Computed values

beta-silicon nitride (P63/m, no. 176), yttrium on the silicon site (Y_Si), charge 0, spin 1/2, about Cs symmetry, nucleus: N with 3 Si at 1.75 to 1.78 Å, 2.84 Å from the atom with the most spin, mean of 2 alike / DD-PBE0 on HSE06 geometries / ¹⁴N Fermi contact hyperfine constant: 7.33 MHz / axial part b of the ¹⁴N hyperfine interaction (A∥ = a_iso + 2b): 5.30 MHz / CQ(¹⁴N): -1.30 MHz / Voronoi atomic spin population ρ: 0.093 electrons
wurtzite gallium nitride, aluminum-vacancy pair (Al_Ga–V_Ga), charge 0, spin 3/2, about Cs symmetry, nucleus: N with 3 Ga at 1.92 to 1.93 Å, with the most spin, mean of 2 alike / HSE06 / ¹⁴N Fermi contact hyperfine constant: 12.6 MHz / axial part b of the ¹⁴N hyperfine interaction (A∥ = a_iso + 2b): 10.9 MHz / CQ(¹⁴N): 3.26 MHz / EFG asymmetry parameter η: 0.04 / Voronoi atomic spin population ρ: 0.710 electrons / s contribution to the site's PAW-sphere spin magnetisation: 0.022 electrons
2H-aluminum nitride, nitrogen-on-aluminum antisite (N_Al), charge -2, spin 1, about Cs symmetry, nucleus: N with 1 N at 1.33 Å, part of the defect and with the most spin / r²SCAN on HSE06 geometries (remark: in a test radical the isotropic part was over 25% off the all-electron value) / ¹⁴N Fermi contact hyperfine constant: 44.2 MHz / axial part b of the ¹⁴N hyperfine interaction (A∥ = a_iso + 2b): -19.3 MHz